First-principles data

Formula & System & Functional & Remark & Lowest temperature of the ALD window (scanned from 50 to 400 °C) [°C] \\
\hline
thermal ALD of Rh on Rh(211) using Rh(CH2CHCH2)3 and O2 & doses: 10 Pa for 2 s then 100 Pa for 10 s, with 5 s purges & a mean-field microkinetic model on optB88-vdW//rev-vdW-DF2 (worse than guessing on published processes) & this model missed its lab check; every site acts as a step edge in the model; the precursor already loosens a ligand as it lands; the model has no sink for the precursor's carbon, so any that stays limits growth; saturation is unsure, as dense layers rebuild the surface & 300 \\
three-step CpRu(CO)2Et/O2/H2 thermal ALD process for Ru on Ru(10-15) & doses: 10 Pa for 2 s then 100 Pa for 10 s then 100 Pa for 10 s, with 5 s purges & a mean-field microkinetic model on rev-vdW-DF2 (worse than guessing on published processes) & this model missed its lab check; every site acts as a step edge in the model; the precursor already loosens a ligand as it lands; the model has no sink for the precursor's carbon, so any that stays limits growth; the precursor may go on decomposing, so the real window may end far lower; the film may be impure & 150 \\
Ir(MeCp)(COD)/H2O process for thermal ALD of Ir on Ir(211) & doses: 10 Pa for 2 s then 100 Pa for 10 s, with 5 s purges, cod: 1,5-cyclooctadiene & a mean-field microkinetic model on RPBE//rev-vdW-DF2 (worse than guessing on published processes) & this model missed its lab check; every site acts as a step edge in the model; the precursor already loosens a ligand as it lands; the model has no sink for the precursor's carbon, so any that stays limits growth & 275 \\